First-principles data

| Crystal | Case | Theory | Remark | D_0 [eV] |
|---|---|---|---|---|
| GaClBr + Br channel of gas-phase GaClBr<sub>2</sub> dissociation | - | B2GP-PLYP-D3(BJ)//ωB97X-D3(BJ) | not checked against measurements | 3.52 |
| gas-phase dissociation Hguan → CH3CHNC(N(CH3)2)NHCH(CH3)2 + CH3 | parent molecule: N,N'-diisopropyl-N'',N''-dimethylguanidine | r2SCAN-D4//ωB97X-D3(BJ) | not checked against measurements | 2.80 |
| RhS + S channel of gas-phase RhS<sub>2</sub> dissociation | - | CCSD(T)//ωB97X-D3(BJ) | not checked against measurements; some of this molecule's thresholds have a large triples correction; a ground state's spin is unsure; a species has a lower, rearranged form | 3.25 |
| unimolecular gas-phase decomposition of Pt(PF<sub>3</sub>)<sub>3</sub> to Pt(PF<sub>3</sub>)<sub>2</sub> + PF<sub>3</sub> | - | PBE0-D3(BJ)//ωB97X-D3(BJ) | not checked against measurements | 1.45 |
| the gas-phase dissociation CrO2I2 → CrO2I + I | - | r2SCAN-D4//ωB97X-D3(BJ) | not checked against measurements; the double hybrid and the other functionals disagree | 2.21 |
| Mn(CO) + Br channel of gas-phase MnBr(CO) dissociation | - | ωB97M-V//ωB97X-D3(BJ) | not checked against measurements; a ligand is only loosely held, with no true bond | 3.27 |
| the gas-phase dissociation Rh(SiH3)(CO)3 → Rh(CO)3 + SiH3 | - | B2GP-PLYP-D3(BJ)//ωB97X-D3(BJ) | not checked against measurements | 2.96 |
| the gas-phase dissociation Hdmamp → dmamp + H | parent molecule: 1-dimethylamino-2-methyl-2-propanol, dmamp: 1-dimethylamino-2-methyl-2-propoxyl radical | r2SCAN-D4//ωB97X-D3(BJ) | not checked against measurements | 4.05 |
| gas-phase dissociation Nb(NtBu)Cl2 → NbCl2 + NtBu | - | r2SCAN-D4//ωB97X-D3(BJ) | not checked against measurements | 5.29 |
| gas-phase dissociation GaH3(py) → GaH2(py) + H | py: pyridine | CCSD(T)//ωB97X-D3(BJ) | not checked against measurements | 3.46 |
| gas-phase dissociation SbCl2(NHMe) → SbCl(NHMe) + Cl | - | PBE0-D3(BJ)//ωB97X-D3(BJ) | not checked against measurements | 3.49 |
| the gas-phase dissociation GeH3(NiPr2) → GeH3 + NiPr2 | - | ωB97M-V//ωB97X-D3(BJ) | not checked against measurements | 2.91 |
| gas-phase dissociation SiPhCl2 → SiPhCl + Cl | - | B2GP-PLYP-D3(BJ)//ωB97X-D3(BJ) | not checked against measurements | 3.23 |
| the gas-phase dissociation SiH3(OEt) → SiH2(OEt) + H | - | PBE0-D3(BJ)//ωB97X-D3(BJ) | not checked against measurements | 3.71 |
| In–NH<sub>3</sub> bond cleavage in gas-phase In(NH<sub>3</sub>) | - | ωB97M-V//ωB97X-D3(BJ) | not checked against measurements | 0.24 |
| NF + Cl channel of gas-phase NFCl dissociation | - | CCSD(T)//ωB97X-D3(BJ) | not checked against measurements | 1.94 |